| formula | symmetry | theory | result |
|---|---|---|---|
| Sc3Pd2AuIn3 | P-62m | r²SCAN | Pd quadrupolar coupling constant CQ (absolute value) 240 MHz; highest zero-field quadrupole resonance frequency of the Pd nuclei 72.0 MHz; Vzz at the In nucleus 12.7 ×10²¹ V/m²; EFG asymmetry parameter η at the In site 0.86; In quadrupolar coupling constant CQ (absolute value) 237 MHz; highest zero-field quadrupole resonance frequency of the In nuclei 37.1 MHz |
| NpMnRbBr6 | P-31c, trigonal | r2SCAN+U | Mn quadrupolar coupling constant CQ (absolute value) 2.27 MHz; highest zero-field quadrupole resonance frequency of the Mn nuclei 0.680 MHz; Vzz at the Br nucleus -10.2 ×10²¹ V/m²; EFG asymmetry parameter η at the Br site 0.59; Br quadrupolar coupling constant CQ (absolute value) 76.0 MHz; highest zero-field quadrupole resonance frequency of the Br nuclei 40.2 MHz |
| C7H5NO3S | P21/c | r2SCAN+rVV10 | S quadrupolar coupling constant CQ (absolute value) 10.2 MHz; highest zero-field quadrupole resonance frequency of the S nuclei 5.09 MHz |
| TiMnCuS4 | Imma, orthorhombic | r²SCAN | Mn quadrupolar coupling constant CQ (absolute value) 12.5 MHz; highest zero-field quadrupole resonance frequency of the Mn nuclei 3.73 MHz; Vzz at the Ti nucleus -1.67 ×10²¹ V/m²; EFG asymmetry parameter η at the Ti site 0.97; Ti quadrupolar coupling constant CQ (absolute value) 9.97 MHz; highest zero-field quadrupole resonance frequency of the Ti nuclei 1.92 MHz |
| CrCoSe4 | P2/m, monoclinic | r2SCAN+rVV10 | Cr quadrupolar coupling constant CQ (absolute value) 2.28 MHz; highest zero-field quadrupole resonance frequency of the Cr nuclei 1.24 MHz |
| alpha-BaTiP2O8 | - | r²SCAN | Ti quadrupolar coupling constant CQ (absolute value) 23.4 MHz; highest zero-field quadrupole resonance frequency of the Ti nuclei 5.02 MHz; Vzz at the P nucleus -2.58 ×10²¹ V/m²; EFG asymmetry parameter η at the P site 0.07 |
| TaCu2Au3 | P4/mmm | r²SCAN | Cu quadrupolar coupling constant CQ (absolute value) 2.51 MHz; highest zero-field quadrupole resonance frequency of the Cu nuclei 1.25 MHz |
| IrLaSr2O6 | P2_1/c, monoclinic | r²SCAN | La quadrupolar coupling constant CQ (absolute value) 13.3 MHz; highest zero-field quadrupole resonance frequency of the La nuclei 2.78 MHz |
| RuLiF6 | R-3, rhombohedral | r²SCAN | Ru quadrupolar coupling constant CQ (absolute value) 4.40 MHz; highest zero-field quadrupole resonance frequency of the Ru nuclei 1.32 MHz; Vzz at the F nucleus 14.4 ×10²¹ V/m²; EFG asymmetry parameter η at the F site 0.05 |
| FeMg2CaH8 | P-3m1, trigonal | r²SCAN | Mg quadrupolar coupling constant CQ (absolute value) 2.66 MHz; highest zero-field quadrupole resonance frequency of the Mg nuclei 0.798 MHz; Vzz at the Fe nucleus 0.96 ×10²¹ V/m²; EFG asymmetry parameter η at the Fe site 0.00 |
| Al3Fe2Y3O12 garnet | - | r2SCAN+U | Al quadrupolar coupling constant CQ (absolute value) 5.72 MHz; highest zero-field quadrupole resonance frequency of the Al nuclei 1.72 MHz; Vzz at the O nucleus 2.68 ×10²¹ V/m²; EFG asymmetry parameter η at the O site 0.84; O quadrupolar coupling constant CQ (absolute value) 1.66 MHz; highest zero-field quadrupole resonance frequency of the O nuclei 0.451 MHz |
| PdSrO2 | Cmcm, orthorhombic | r²SCAN | O quadrupolar coupling constant CQ (absolute value) 6.81 MHz; highest zero-field quadrupole resonance frequency of the O nuclei 2.04 MHz |
| AgPd2La | Pmmn, orthorhombic | r²SCAN | Pd quadrupolar coupling constant CQ (absolute value) 116 MHz; highest zero-field quadrupole resonance frequency of the Pd nuclei 34.0 MHz; Vzz at the Ag nucleus -8.71 ×10²¹ V/m²; EFG asymmetry parameter η at the Ag site 0.32 |
| ZrHf3N3 | I-43m, cubic | r²SCAN | Zr quadrupolar coupling constant CQ (absolute value) 15.6 MHz; highest zero-field quadrupole resonance frequency of the Zr nuclei 4.69 MHz; Vzz at the N nucleus 0.24 ×10²¹ V/m²; EFG asymmetry parameter η at the N site 0.48; N quadrupolar coupling constant CQ (absolute value) 0.116 MHz; highest zero-field quadrupole resonance frequency of the N nuclei 0.101 MHz |
| SnRh5Y2B2 | P4/mbm, tetragonal | r²SCAN | B quadrupolar coupling constant CQ (absolute value) 0.451 MHz; highest zero-field quadrupole resonance frequency of the B nuclei 0.235 MHz |
| Pd14NbSc | P4/mmm, tetragonal | r²SCAN | Nb quadrupolar coupling constant CQ (absolute value) 19.0 MHz; highest zero-field quadrupole resonance frequency of the Nb nuclei 3.17 MHz |
| Ga2ZnIr2 | P4/mbm, tetragonal | r²SCAN | Ga quadrupolar coupling constant CQ (absolute value) 26.2 MHz; highest zero-field quadrupole resonance frequency of the Ga nuclei 13.9 MHz |
| Al5MnSc | P4/mmm, tetragonal | r²SCAN | Mn quadrupolar coupling constant CQ (absolute value) 8.35 MHz; highest zero-field quadrupole resonance frequency of the Mn nuclei 2.51 MHz |
| ScBi2O4F | P4/mmm, tetragonal | r²SCAN | Sc quadrupolar coupling constant CQ (absolute value) 1.54 MHz; highest zero-field quadrupole resonance frequency of the Sc nuclei 0.331 MHz; Vzz at the O nucleus -5.06 ×10²¹ V/m²; EFG asymmetry parameter η at the O site 0.70; O quadrupolar coupling constant CQ (absolute value) 3.13 MHz; highest zero-field quadrupole resonance frequency of the O nuclei 0.870 MHz |
| TaZr3S8 | R-3m, rhombohedral | r2SCAN+rVV10 | Ta quadrupolar coupling constant CQ (absolute value) 746 MHz; highest zero-field quadrupole resonance frequency of the Ta nuclei 160 MHz |
| In2Rh4CrSc | P4/mmm, tetragonal | r²SCAN | Cr quadrupolar coupling constant CQ (absolute value) 2.67 MHz; highest zero-field quadrupole resonance frequency of the Cr nuclei 1.41 MHz; Vzz at the Rh nucleus -0.64 ×10²¹ V/m²; EFG asymmetry parameter η at the Rh site 0.65 |
| Sc2CsCl7 | P2_1/m, monoclinic | r2SCAN+rVV10 | Sc quadrupolar coupling constant CQ (absolute value) 13.8 MHz; highest zero-field quadrupole resonance frequency of the Sc nuclei 2.92 MHz |
| K2ZnHfO4 | I-4 | r²SCAN | Hf quadrupolar coupling constant CQ (absolute value) 889 MHz; highest zero-field quadrupole resonance frequency of the Hf nuclei 190 MHz; Vzz at the O nucleus 3.14 ×10²¹ V/m²; EFG asymmetry parameter η at the O site 0.62; O quadrupolar coupling constant CQ (absolute value) 1.94 MHz; highest zero-field quadrupole resonance frequency of the O nuclei 0.547 MHz |
| BiAuCa | P6_3mc, hexagonal | r2SCAN+rVV10 | Bi quadrupolar coupling constant CQ (absolute value) 37.4 MHz; highest zero-field quadrupole resonance frequency of the Bi nuclei 6.23 MHz |
| PuAgTlCl6 | P-31c, trigonal | r2SCAN+U | Cl quadrupolar coupling constant CQ (absolute value) 11.5 MHz; highest zero-field quadrupole resonance frequency of the Cl nuclei 6.30 MHz |
| TiSrLiF6 | Cc, monoclinic | r2SCAN+U | Sr quadrupolar coupling constant CQ (absolute value) 24.2 MHz; highest zero-field quadrupole resonance frequency of the Sr nuclei 4.02 MHz; Vzz at the Ti nucleus 7.79 ×10²¹ V/m²; EFG asymmetry parameter η at the Ti site 0.11; Ti quadrupolar coupling constant CQ (absolute value) 46.5 MHz; highest zero-field quadrupole resonance frequency of the Ti nuclei 9.96 MHz |
| Ga5CoMg | P4/mmm, tetragonal | r²SCAN | Co quadrupolar coupling constant CQ (absolute value) 3.32 MHz; highest zero-field quadrupole resonance frequency of the Co nuclei 0.712 MHz |
| Al3Sc5Sr | P6_3/mcm, hexagonal | r²SCAN | Al quadrupolar coupling constant CQ (absolute value) 3.90 MHz; highest zero-field quadrupole resonance frequency of the Al nuclei 1.07 MHz |
| NpAgTlCl6 | P-31c, trigonal | r2SCAN+U | Cl quadrupolar coupling constant CQ (absolute value) 10.5 MHz; highest zero-field quadrupole resonance frequency of the Cl nuclei 5.53 MHz |
| MoMg2Li3O6 | C2/m, monoclinic | r2SCAN+U | Mo quadrupolar coupling constant CQ (absolute value) 3.24 MHz; highest zero-field quadrupole resonance frequency of the Mo nuclei 0.961 MHz |
| Pu2AsS | R-3m, rhombohedral | r²SCAN | S quadrupolar coupling constant CQ (absolute value) 1.76 MHz; highest zero-field quadrupole resonance frequency of the S nuclei 0.882 MHz |
| Ru2NbSc | P4/mmm, tetragonal | r²SCAN | Nb quadrupolar coupling constant CQ (absolute value) 13.9 MHz; highest zero-field quadrupole resonance frequency of the Nb nuclei 2.31 MHz; Vzz at the Ru nucleus 0.94 ×10²¹ V/m²; EFG asymmetry parameter η at the Ru site 0.16; Ru quadrupolar coupling constant CQ (absolute value) 10.4 MHz; highest zero-field quadrupole resonance frequency of the Ru nuclei 3.11 MHz |